r²SCAN+rVV10 shifted to the HSE06 gap predicts that Sb2Te3 (space group P-3m1) has a calculated onset–gap separation (E_onset − E_gap) of 0.18 eV, a direct absorption onset at α = 10 μm⁻¹ of 1.05 eV, a linear absorption coefficient (direct transitions, 589 nm) of 91 per μm and a limiting efficiency of a 0.5-micrometre-thick solar cell based on the direct absorption spectrum of 16.0 %.
r²SCAN+rVV10 shifted to the HSE06 gap predicts that K2BiNpS4 (space group P2/m, no. 10) has a calculated onset–gap separation (E_onset − E_gap) of 0.19 eV, a direct absorption onset at α = 10 μm⁻¹ of 3.92 eV, a linear absorption coefficient (direct transitions, 589 nm) of 1.3 per μm and a limiting efficiency of a 0.5-micrometre-thick solar cell based on the direct absorption spectrum of 20.9 %.
r²SCAN+rVV10 shifted to the HSE06 gap predicts that iridium tetrafluoride (space group P21/c, no. 14) has a calculated onset–gap separation (E_onset − E_gap) of 0.00 eV, a direct absorption onset at α = 10 μm⁻¹ of 2.05 eV and a limiting efficiency of a 0.5-micrometre-thick solar cell based on the direct absorption spectrum of 16.7 %.
r²SCAN+rVV10 shifted to the HSE06 gap predicts that Rh2SeSBr2 (space group Cm, no. 8) has a calculated onset–gap separation (E_onset − E_gap) of 0.27 eV, a direct absorption onset at α = 10 μm⁻¹ of 2.44 eV, a linear absorption coefficient (direct transitions, 589 nm) of 2.0 per μm and a limiting efficiency of a 0.5-micrometre-thick solar cell based on the direct absorption spectrum of 20.0 %.
r²SCAN+rVV10 shifted to the HSE06 gap gives Ag2InSbS4 (space group Pmn21, no. 31) a calculated onset–gap separation (E_onset − E_gap) of 0.38 eV, a direct absorption onset at α = 10 μm⁻¹ of 2.70 eV, a linear absorption coefficient (direct transitions, 589 nm) of 0.00 per μm and a limiting efficiency of a 0.5-micrometre-thick solar cell based on the direct absorption spectrum of 12.4 %.
r²SCAN shifted to the HSE06 gap + SOC gives Sr4BiNTe (space group I4mm) a calculated onset–gap separation (E_onset − E_gap) of 0.40 eV, a direct absorption onset at α = 10 μm⁻¹ of 2.52 eV, a linear absorption coefficient (direct transitions, 589 nm) of 6.1 per μm and a limiting efficiency of a 0.5-micrometre-thick solar cell based on the direct absorption spectrum of 20.1 %.
r²SCAN+rVV10 shifted to the HSE06 gap predicts that K2PtI2Br4 (space group I4/mmm, no. 139) has a calculated onset–gap separation (E_onset − E_gap) of 0.74 eV, a direct absorption onset at α = 10 μm⁻¹ of 2.50 eV, a linear absorption coefficient (direct transitions, 589 nm) of 0.41 per μm and a limiting efficiency of a 0.5-micrometre-thick solar cell based on the direct absorption spectrum of 12.0 %.
r²SCAN+U shifted to the HSE06 gap predicts that NiNb3(PO4)6 (space group P1, no. 1) has a calculated onset–gap separation (E_onset − E_gap) of 0.05 eV, a direct absorption onset at α = 10 μm⁻¹ of 2.61 eV, a linear absorption coefficient (direct transitions, 589 nm) of 0.88 per μm and a limiting efficiency of a 0.5-micrometre-thick solar cell based on the direct absorption spectrum of 18.2 %.
r²SCAN shifted to the HSE06 gap gives CuCrSnS4 (space group Imma) a calculated onset–gap separation (E_onset − E_gap) of 0.18 eV, a direct absorption onset at α = 10 μm⁻¹ of 2.33 eV, a linear absorption coefficient (direct transitions, 589 nm) of 4.7 per μm and a limiting efficiency of a 0.5-micrometre-thick solar cell based on the direct absorption spectrum of 27.6 %.
r²SCAN+U shifted to the HSE06 gap predicts that Bi2MnCrO6 (space group P1) has a calculated onset–gap separation (E_onset − E_gap) of 0.35 eV, a direct absorption onset at α = 10 μm⁻¹ of 2.91 eV, a linear absorption coefficient (direct transitions, 589 nm) of 0.00 per μm and a limiting efficiency of a 0.5-micrometre-thick solar cell based on the direct absorption spectrum of 12.9 %.
r²SCAN+U shifted to the HSE06 gap predicts that Ca2TiMoO6 (space group P21/c, no. 14) has a calculated onset–gap separation (E_onset − E_gap) of 0.44 eV, a direct absorption onset at α = 10 μm⁻¹ of 1.68 eV, a linear absorption coefficient (direct transitions, 589 nm) of 0.58 per μm and a limiting efficiency of a 0.5-micrometre-thick solar cell based on the direct absorption spectrum of 19.0 %.
r²SCAN+rVV10 shifted to the HSE06 gap gives ordered Sr0.5Ca2.5P2 (space group C2/m, no. 12) a calculated onset–gap separation (E_onset − E_gap) of 0.64 eV, a direct absorption onset at α = 10 μm⁻¹ of 2.62 eV, a linear absorption coefficient (direct transitions, 589 nm) of 1.8 per μm and a limiting efficiency of a 0.5-micrometre-thick solar cell based on the direct absorption spectrum of 17.0 %.